Within DFT-LDA, monoclinic ordered Ba1.5Sr0.5CuO3 [C2] (remark: doubtful: it includes the strain energy of another functional's geometry) is found to have an energy of formation of -2.47 eV/atom.
Within r2SCAN meta-GGA, tetragonal TaSn2 [I4/mcm] is found to have a lattice constant a of 6.944 Å and a lattice constant c of 5.546 Å.
Within HSE06 hybrid DFT, Ag substituting for Cd (site 5 of 5) in Cd5HgSe5Te [Cm] (1 in 15) is found to have a calculated widest gap near the Fermi level of 0.987 eV and a calculated gap between filled and empty levels of 0.000 eV.
monoclinic Ag2Cu3NiSn2 [Pm] was studied in DFT-LDA, where its density of states within about 0.4 eV of the Fermi level equals 0.372 states/eV per atom.
Y incorporated on the Mo sublattice in 3R-molybdenum disulfide (1 in every 12 substituted) was studied in vdW-DF2, where its calculated widest gap near the Fermi level equals 0.400 eV and its calculated gap between filled and empty levels equals 0.000 eV.
Within vdW-DF2, a neutral Al-on-Mn antisite (next to 8 Al and 6 Mn) in tetragonal Mn3FeAl4 [P4/mmm] (cell size N_atoms = 32) is found to have a density of states within about 0.4 eV of the Fermi level of 0.799 states/eV per atom, a spin polarisation near the Fermi level of -41.69 %, a net spin moment of the cell of 21.7 μB and a largest spin moment on one atom of 2.153 μB.
Within vdW-DF3-opt1, Pb incorporated on the Ga sublattice in tetragonal ordered IrIn0.5Ga0.5 [P4/mmm] (1 in every 8 substituted) is found to have a density of states within about 0.4 eV of the Fermi level of 0.336 states/eV per atom.
Within r2SCAN meta-GGA, a (001)-oriented slab of lanthanum monosilicide (around 12 angstroms thick, outermost lanthanum swapped out for zirconium) is found to have a density of states within about 0.2 eV of the Fermi level of 0.915 states/eV per atom.
Within AM05, a neutral vacant H site in tetragonal KCuH2 [I-42d] (relative to the pure elements, supercell of 32 atoms) (remark: doubtful: it includes the strain energy of another functional's geometry) is found to have a defect formation energy of 1.54 eV.
a gamma-manganese dioxide(001) slab [C2/m] (19.6 Å thick) was studied in r2SCAN meta-GGA (remark: not the ground state), where its surface energy equals 0.98 J/m2.
Within MACE-MPA-0 (machine-learned potential), monoclinic BaZrSn2O7 [C2] is found to have a volume of 16.9 Å³/atom.
Within MGGAC, the (110) surface of LaScPd2 [P4/mmm] (11.9 Å film) is found to have a density of states within about 0.2 eV of the Fermi level of 0.885 states/eV per atom.
Within optPBE-vdW, the (110) surface of FeRhCoGa [F-43m] (4.1 Å film) is found to have a work function of 4.83 eV.
an orthorhombic CaIrInGa2Al(001) slab [Pmma] (7.1 Å thick) was studied in r2SCAN meta-GGA, where its work function equals 3.21 eV.
Within MACE-MPA-0 (machine-learned potential), orthorhombic Ba3CaMg [Cmcm] is found to have an energy of formation of 0.04 eV/atom.
Nb [Im-3m] was studied in HSE06 hybrid DFT, where its density of states within about 0.4 eV of the Fermi level equals 1.220 states/eV per atom.
a monoclinic PdNi2Sn4(110) slab [C2/m] (7.8 Å thick) was studied in DFT (PBEsol), where its density of states within about 0.2 eV of the Fermi level equals 0.622 states/eV per atom.
Within DFT (PBEsol), an orthorhombic Mg2CdSe2Te(100) slab [Cmc2_1] (6.5 Å thick) is found to have an electron affinity of 3.43 eV.
a tetragonal Ag8As(100) slab [I4/mmm] (4.3 Å thick) was studied in r2SCAN+SOC (remark: doubtful: it includes the strain energy of another functional's geometry), where its surface energy equals 1.07 J/m2.
Within r2SCAN meta-GGA, monoclinic ordered Mg0.4Zn0.6S0.8Se0.2 [Cm] is found to have a hole mass (harmonic mean over directions) of 0.586 m_e.
monoclinic PbGe4S2Te3 [Cm] was studied in r2SCAN meta-GGA, where its volume equals 26.6 Å³/atom.
The (100) surface of Ta5Ru [C2/m] (4.8 Å film) was studied in DFT (PBEsol), where its work function equals 3.79 eV.
A nanosheet of monoclinic InSbS [C2/m] (2-layer slab) was studied in rVV10, where its cleavage energy equals 0.39 J/m2.
Ge substituting for Sb (4-fold site) in Ru9Zn7Sb8 [Fm-3m] (1 in 8) was studied in r2SCAN meta-GGA, where its density of states within about 0.4 eV of the Fermi level equals 0.681 states/eV per atom.
Within DFT (PBEsol), a (110) film of FeIr4Zn (about 8 Å thick, with Co for the outermost Fe) is found to have a mean distance to the nearest neighbour of 2.540 Å, a height between the outermost atoms of 6.129 Å and a distance from a replaced site to the nearest atom of the rest of the film of 2.470 Å.
Mo incorporated on the Zn sublattice (site 2 of 4) in 8H-zinc sulfide [P6_3mc] (1 in every 24 substituted) was studied in HSE06 hybrid DFT, where its calculated widest gap near the Fermi level equals 1.623 eV and its calculated gap between filled and empty levels equals 1.376 eV. Experimentally, undoped ZnS (8H, P63mc) has a band gap of 3.83 eV.
Within r2SCAN meta-GGA, orthorhombic Zr4TiAl3 [Fmmm] is found to have a mean distance from Zr to its 12 nearest neighbours of 3.039 Å.
Within HSE06 hybrid DFT, orthorhombic Sr2Pd4ZnP3 [C222] is found to have a density of states within about 0.4 eV of the Fermi level of 0.355 states/eV per atom.
Within DFT (PBEsol), Bi substituting for Si in Nb5Si3 [P63/mcm] (1 in 12) is found to have a substitution energy of 2.87 eV.
P incorporated on the Se sublattice in tetragonal lead diselenide [I4/mcm] (1 in every 16 substituted) was studied in vdW-DF3-opt2, where its calculated gap between filled and empty levels equals 0.000 eV.
Within DFT-LDA, triclinic CrGe2F6 [P-1] is found to have a largest spin moment on one atom of 3.946 μB.
Within r2SCAN+rVV10, cubic FeRh2In [Fm-3m] is found to have a density of states within about 0.4 eV of the Fermi level of 0.754 states/eV per atom, a spin polarisation near the Fermi level of -58.73 % and a largest spin moment on one atom of 3.508 μB.